TaNbO$_{5}$ [Pmc2$_{1}$]
functional: PBE0@PBE
calculated band-gap energy: 5.34 eV

CdMnSe2 [Cm], +2.25% uniaxial strain along [001]
functional: LDA
calculated band-gap energy: 0.60 eV

SnZnSSe [P-6m2]
functional: LDA
calculated band-gap energy: 0.84 eV

ordered AlSe$_{0.5}$S$_{0.5}$ [P$\bar{6}$m2]
functional: PBE+D3
calculated band-gap energy: 1.16 eV

ordered Ba$_{0.5}$Ca$_{0.5}$ZrO$_{3}$ [P4/mmm]
functional: HSE06@PBE
calculated band-gap energy: 5.11 eV

TiSiO$_{4}$ (titanium orthosilicate) [R$\bar{3}$m], at 8 GPa
functional: r²SCANh
calculated band-gap energy: 4.68 eV

α-germanium(II) telluride, at 1.5 GPa
functional: LDA
calculated band-gap energy: 0.29 eV
observed: GeTe (R3m) at ambient pressure: optical gap = 0.8 eV (crystalline, approximate absorption edge, probably Burstein-shifted above the true gap)

ordered In$_{0.5}$Ga$_{0.5}$As [P3m1], on the lattice of InGaSb2
functional: PBE0
remark: doubtful: the run may have ended in a false, metastable or unconverged electronic or spin state
calculated band-gap energy: 0.61 eV
observed: In0.5Ga0.5As (alloy): band gap = 0.8 eV (polycrystal, 100 K, direct, n = 5e16 to 2.5e18 cm-3, photoconductivity)

Pt3Ge [Fm-3m], at 15 GPa
functional: WC
calculated band-gap energy: 0.00 eV

Ga4Se3S [P3m1]
functional: r²SCAN+D3(BJ)
calculated band-gap energy: 1.56 eV

ordered In$_{0.5}$Al$_{0.5}$As$_{0.5}$Sb$_{0.5}$ [Pm], on the lattice of GaAlAsSb
functional: LAK
calculated band-gap energy: 0.79 eV

ordered Hg$_{0.8}$Cd$_{0.2}$Se$_{0.2}$Te$_{0.8}$ [I$\bar{4}$]
functional: PBEsol
calculated band-gap energy: 0.00 eV

zinc-blende GeC [F-43m]
functional: r²SCAN+SOC
calculated band-gap energy: 1.89 eV

Ca$_{2}$Sc$_{2}$CAs$_{2}$ [P$\bar{6}$m2], +2.4% uniaxial strain along [0001]
functional: LDA (VWN)
calculated band-gap energy: 0.00 eV

Mo$_{2}$CoNiSi$_{8}$ [P2/m], at 12 GPa
functional: SCAN
calculated band-gap energy: 0.00 eV

rock-salt zinc monoxide [Fm$\bar{3}$m]
functional: rSCAN
calculated band-gap energy: 1.54 eV
observed: ZnO (phase not stated): band gap = 3.4 eV (Zn-excess phosphor)